Crystal, Case, Method, Remark, "Defect-induced Si 2p BE shift in the initial-state approximation (one atom, 0.0 Å from the defect center) [eV]", Initial-state contribution to the defect-induced C 1s binding-energy shift ΔEB of an individual atom 1.9 Å from the defect center (algebraically 3rd highest of 3 distinct shifts at that distance) [eV], Initial-state C 1s BE shift due to the defect for the atom with the 2nd highest of 3 distinct values 1.9 Å from its center [eV], "Defect-induced C 1s BE shift without final-state effects (one atom 1.9 Å from the defect center, maximum signed value of the 3 site types there) [eV]", "Defect-induced O 1s BE shift in the initial-state approximation (one atom, 2.6 Å from the defect center) [eV]", "Mean defect-induced chemical shift of the silicon 2p binding energy (initial state, 3 atoms at 3.0 Å from the defect centre) [eV]"
SiO2 film on (1-100)-oriented 4H-SiC, "Si dangling bond (backed by three C) (charge 0; spin moment 1 μB; 0.4 Å into the 4H-SiC from the interface; nearest its centre are Si at 0.0 Å, C at 1.9 Å and C at 1.9 Å) in a stack", PBEsol on HSE06 geometries, atoms' shifts narrowly missed their lab check; one small model of the interface, 0.25, 0.03, 0.13, 0.19, -0.01, 0.03